DFT results

| Crystal | Symmetry | Theory | Result |
|---|---|---|---|
| tetragonal La₃Ni₂Ru | P4/mmm | r²SCAN | field gradient Vzz (Ni) -0.20 ×10²¹ V/m²; field gradient's asymmetry (Ni) 0.00; quadrupole coupling size (Ni) 0.800 MHz; highest NQR line (Ni) 0.400 MHz; field gradient Vzz (Ru) 3.00 ×10²¹ V/m²; field gradient's asymmetry (Ru) 0.00 |
| La2CuZnO6 | R-3 | r²SCAN | field gradient Vzz (O) 11.4 ×10²¹ V/m²; field gradient's asymmetry (O) 0.06; quadrupole coupling size (O) 7.03 MHz; highest NQR line (O) 2.11 MHz |